First-principles data

* amorphous HfO₂ with 6.7 OH per 100 Å² of surface, reaction [C6H6N]* + HfCp(NMe2)3 → NMe2* + [C6H6N]Hf(C5H5)(NMe2)2 (HfCp(NMe2)3 = (cyclopentadienyl)tris(dimethylamido)hafnium) at a full inhibitor layer of aniline (bound by aniline + OH* → C6H6N* + H2O; 4.2 per nm²), supercell area 1.19 nm², p_gas = 10 Pa: transition-state theory on optB88-vdW//r²SCAN+rVV10 (remark: not checked against measurements; from a constrained structure, not a true saddle; one patch of a glass that a learned potential made; with estimated vibrations) log10 of the forward rate constant from the adsorbed state (s⁻¹) at 250 °C -25.4
* amorphous Al₂O₃ with 7.2 OH per 100 Å² of surface, reaction O-H* + Ru(EtCp)2 → O-Ru(EtCp)* + EtCpH (Ru(EtCp)2 = bis(ethylcyclopentadienyl)ruthenium) at a full inhibitor layer of butylphosphonic acid (bound by BuPO3H2 + OH* → PC4H10O3* + H2O; 5.4 per nm²), supercell area 1.11 nm², p_gas = 10 Pa: transition-state theory on optB88-vdW//r²SCAN+rVV10 (remark: not checked against measurements; from a constrained structure, not a true saddle; one patch of a glass that a learned potential made; the reference layer relaxed to a lower form; the slab has a lower form; with estimated vibrations) log10 of the forward rate constant from the adsorbed state (s⁻¹) at 250 °C -109.1
* amorphous SiO2 with 4.1 OH per nm², reaction [C2H3O2]* + Ru(chd)(CO)3 → [C2H3O2]Ru(chd)(CO)2* + CO (Ru(chd)(CO)3 = tricarbonyl(1,3-cyclohexadiene)ruthenium) at a full inhibitor layer of acetic acid (bound by AcOH + OH* → C2H3O2* + H2O; 3.4 per nm²), 1.45 nm² cell, gas at 10 Pa: transition-state theory on optB88-vdW//r²SCAN+rVV10 (remark: not checked against measurements; from a constrained structure, not a true saddle; one patch of a glass that a learned potential made; the slab has a lower form; with estimated vibrations) log10 of the forward rate constant from the adsorbed state (s⁻¹) at 250 °C -2.3
* pristine TiN(100), reaction [C4H9S]* + Mo(NMe2)4 → NMe2* + [C4H9S]Mo(NMe2)3 (Mo(NMe2)4 = tetrakis(dimethylamido)molybdenum) at a full inhibitor layer of butanethiol (bound by BuSH → C4H9S* + ½ H2; 5.6 per nm²), supercell area 1.78 nm², p_gas = 10 Pa: transition-state theory on rev-vdW-DF2//r²SCAN+rVV10 (remark: not checked against measurements; from a constrained structure, not a true saddle; its electronic state is in doubt; the reference layer relaxed to a lower form; with estimated vibrations) log10 of the forward rate constant from the adsorbed state (s⁻¹) at 250 °C -64.8
* amorphous Si₃N₄ surface with 4.3 NH₂ nm⁻² and 4.3 NH nm⁻², reaction [C3H4F3S]* + MoCl5 → Cl* + [C3H4F3S]MoCl4 at a full inhibitor layer of CF3C2H4SH (bound by CF3C2H4SH + NH2* → C3H4SF3* + NH3; 3.4 per nm²), less one molecule per cell,, supercell area 1.16 nm², p_gas = 10 Pa: transition-state theory on rev-vdW-DF2//r²SCAN+rVV10 (remark: not checked against measurements; its edge-sharing tetrahedra may be unusually reactive; one patch of a glass that a learned potential made; the reference layer relaxed to a lower form; the slab has a lower form; with estimated vibrations) log10 of the forward rate constant from the adsorbed state (s⁻¹) at 400 °C 4.9
* a-WO₃ surface (4.1 OH nm⁻²) representing the native oxide of tungsten, reaction O-H* + MoCl5 → O-MoCl4* + HCl at a full inhibitor layer of (dimethylamino)trimethylsilane (bound by SiMe3(NMe2) + H* → SiC3H9* + C2H7N; 2.7 per nm²), supercell area 1.46 nm², p_gas = 10 Pa: transition-state theory on rev-vdW-DF2//r²SCAN+rVV10 (remark: not checked against measurements; from a constrained structure, not a true saddle; may be too low, as electrons probably enter the slab's coarsely sampled conduction band; one patch of a glass that a learned potential made; the true top may be higher; with estimated vibrations) log10 of the forward rate constant from the adsorbed state (s⁻¹) at 400 °C -5.6
* clean Cu(111), reaction Ru(EtCp)2 → Ru(EtCp)* + EtCp* (Ru(EtCp)2 = bis(ethylcyclopentadienyl)ruthenium) at a full inhibitor layer of 1-hexyne (bound by BuCCH → C6H9* + ½ H2; 6.1 per nm²), supercell area 1.48 nm², p_gas = 10 Pa: transition-state theory on rev-vdW-DF2//r²SCAN+rVV10 (remark: not checked against measurements; a structure isn't fully relaxed; a surface atom is drawn up, over an unknown barrier; from a constrained structure, not a true saddle; its electronic state is in doubt; with estimated vibrations) log10 of the forward rate constant from the adsorbed state (s⁻¹) at 250 °C -41.2
* clean Mo(110), reaction AlEt3 → AlEt2* + Et* (AlEt3 = triethylaluminium), supercell area 1.12 nm², p_gas = 10 Pa: transition-state theory on rev-vdW-DF2//r²SCAN+rVV10 (remark: this method missed its lab check on sticking probabilities) log10 of the forward rate constant from the adsorbed state (s⁻¹) at 250 °C 12.0